Calculated properties

PBEsol on rescaled r2SCAN geometries (VASP) gives indium replacing gallium at the intrinsic stacking fault on the (111) plane in GaP (space group F-43m) (q = 0) (remark: not checked against measurements) a ΔE_seg (site adjacent to the fault plane, nearest position, negative = segregation favored) of -0.034 eV.
r2SCAN predicts that Sb_Al at the (110) APB in AlAs (space group F-43m) (laterally displaced from the ideal structure, net charge 0 e (e > 0)) (remark: not checked against measurements; the reference site may not be converged) has a ΔE_seg (site adjacent to the fault plane, nearest position, negative = segregation favored) of -0.954 eV.